Calculated properties

At the DFT (r2SCAN) level, the neutral iodine vacancy (VI) (site 2 of 3) in Na$_4$AgI$_5$ (R$\bar{3}$m) (30-atom cell) shows a total spin moment per cell of 1 Bohr magnetons and a highest spin moment of any atom of 0.033 Bohr magnetons.
At the N12-SX level, a MgCd$_3$STe$_3$(11$\bar{2}$0) slab (P3m1) (8.9 Å film) shows a CBM depth below vacuum of 3.14 eV.
According to DFT-PBEsol, Ca$_2$PdCuAl$_4$ (Amm2) has a density of states N(E) averaged over approximately E$_F$ ± 0.4 eV of 0.397 states/eV per atom.
At the PET-OMat-S (machine-learned potential) level, Pd substituting for In in chalcopyrite CuInS2 (I-42d) (1 in 8) shows a substitutional energy of 1.55 eV.
At the vdW-DF3-opt2 level, a neutral C interstitial in Mg12In3Bi (P4/mmm) (32-atom cell, from the pure elements) (remark: doubtful: it includes the strain energy of another functional's geometry) shows a formation energy of 0.41 eV.
According to DFT (LDA), substitutional phosphorus on the sulfur site (PS) in Mg$_2$OS (Pmmn) (1 in 8) (remark: doubtful: it includes the strain energy of another functional's geometry) has a substitutional energy of 3.40 eV.
According to DFT (r2SCAN), substitutional aluminum on the scandium site (AlSc) (6-fold site) in Sc$_7$Cl$_{12}$ (R$\bar{3}$) (1 in 14) has a density of states N(E) averaged over approximately E$_F$ ± 0.4 eV of 0.684 states/eV per atom.
At the DFT-PBEsol level, a Ga$_2$Al$_3$PAs$_4$(11$\bar{2}$0) slab (R3m) (8.0 Å film) shows a surface energy σ of 0.77 J/m².
According to optB88-vdW, a neutral Co vacancy in Cr2CoB2 (P4/mbm) (40-atom cell) has a density of states N(E) averaged over approximately E$_F$ ± 0.4 eV of 1.006 states/eV per atom, a spin polarization ratio near the Fermi energy of -15.03 %, a total spin moment per cell of 6.516 Bohr magnetons and a highest spin moment of any atom of 0.577 Bohr magnetons.
According to MACE-MPA-0 (machine-learned potential), Ag$_8$InGa$_2$ (Cm) has a bulk modulus B of 72 GPa.
According to DFT-PBEsol, a Sc$_2$S$_3$(001) slab (Fddd) (5.5 Å film) has a CBM depth below vacuum of 3.89 eV.
According to DFT (r2SCAN), substitutional cadmium on the aluminum site (CdAl) (site 2 of 2) in La$_9$Al$_3$N$_2$ (P$\bar{3}$m1) (1 in 6) has a substitutional energy of 0.17 eV.
According to DFT-PBEsol, an YZn$_2$Ga(10$\bar{1}$0) slab (P6$_3$/mmc) (11.1 Å film) has a density of states N(E) averaged over approximately E$_F$ ± 0.2 eV of 0.357 states/eV per atom.
At the DFT (r2SCAN) level, the neutral bromine vacancy (VBr) in hexagonal LaBr$_3$ (24-atom cell) shows a total spin moment per cell of 1 Bohr magnetons and a highest spin moment of any atom of 0.181 Bohr magnetons.
At the HISS+SOC level, an Ag$_2$Se(010) slab (Pnma) (4.8 Å film) (remark: doubtful: it includes the strain energy of another functional's geometry) shows a surface energy σ of 0.17 J/m².
According to DFT-PBEsol, Pb$_4$SnSeTe$_4$ (R$\bar{3}$m) has a second-order elastic constant C$_{13}$ of 36.24 GPa, a second-order elastic constant C$_{33}$ of 67.61 GPa, a second-order elastic constant C$_{44}$ of 46.88 GPa, a ν$_H$ of 0.247, a longitudinal sound speed in the polycrystalline material of 3.256 km/s and a transverse elastic wave velocity in the polycrystal of 1.887 km/s.
At the hybrid DFT (HSE06) level, a BaGa$_5$(10$\bar{1}$0) slab (P6/mmm) (7.9 Å film) (remark: doubtful) shows a density of states N(E) averaged over approximately E$_F$ ± 0.2 eV of 0.225 states/eV per atom.
According to DFT-PBEsol, a MgAu$_8$Ga$_2$(110) slab (C2/m) (7.7 Å film) has a surface energy σ of 1.13 J/m².
At the vdW-DF-C09 level, As$_9$SeS$_5$ (Cm) shows a density of states N(E) averaged over approximately E$_F$ ± 0.4 eV of 0.397 states/eV per atom.
At the vdW-DF level, Sn$_4$Cd$_5$PbSe$_2$Te$_8$ (Amm2) (remark: doubtful: it includes the strain energy of another functional's geometry) shows a ΔE$_f$ of -0.31 eV atom⁻¹.
According to hybrid DFT (HSE06), neutral interstitial fluorine ($\mathrm{F_{i}}$) in KH$_3$Cu$_2$P$_2$O$_8$F$_2$ (C2/m) (36-atom cell) has a computed E$_{gap}$ (HOMO-LUMO) of 0.709 eV, a total spin moment per cell of 5 Bohr magnetons and a highest spin moment of any atom of 1.077 Bohr magnetons.
According to r2SCAN+rVV10, a neutral Ni interstitial in La2Ni4AgP3 (P-4m2) (30-atom cell, from the pure elements) has a formation energy of 1.19 eV.
According to DFT (r2SCAN), ScTa$_{11}$Nb$_{20}$C$_{16}$ (P3m1) has an a of 6.255 Å and a c of 19.92 Å.
According to DFT (LDA), a Mg$_2$Cr$_2$O$_7$(110) slab (C2/m) (4.9 Å film) has a highest spin moment of any atom of 0.947 Bohr magnetons.
According to DFT (r2SCAN), Co substituting for Ge in α-cristobalite GeO2 (P41212) (1 in 8) has a total spin moment per cell of 5 Bohr magnetons and a highest spin moment of any atom of 3.141 Bohr magnetons.
At the MACE-MPA-0 (machine-learned potential) level, substitutional germanium on the silicon site (GeSi) in Ni$_7$Si (Fm$\bar{3}$m) (1 in 4) shows a substitutional energy of 0.61 eV.
At the SG4 level, Pb$_3$SnS$_3$Se (R3m) (remark: doubtful: it includes the strain energy of another functional's geometry) shows a ΔE$_f$ of -0.47 eV atom⁻¹.
According to DFT (r2SCAN), neutral carbon on the nitrogen site (CN) (site 2 of 2) in Zr$_8$Ge$_2$C$_3$N$_3$ (P$\bar{3}$m1) (48-atom cell) has an average nearest-neighbor outward relaxation at the defect site of 0.002 Å and a max. displacement of host atoms of 0.043 Å.
At the HSEsol level, substitutional lead on the platinum site (PbPt) in BaPtN (P4$_2$/mmc) (1 in 8) shows a density of states N(E) averaged over approximately E$_F$ ± 0.4 eV of 0.313 states/eV per atom.
At the DFT (r2SCAN) level, Pb substituting for V in V2AlC MAX phase (P63/mmc) (6.25% Pb) shows a density of states N(E) averaged over approximately E$_F$ ± 0.4 eV of 0.548 states/eV per atom.
At the DFT (r2SCAN) level, V$_{12}$CuGe$_3$ (Pmmm) shows a density of states N(E) averaged over approximately E$_F$ ± 0.4 eV of 1.215 states/eV per atom.
According to DFT (r2SCAN), Sc3Cu4Ge4 (Immm) has an a of 4.005 Å, a lattice parameter b of 6.508 Å and a c of 13.28 Å.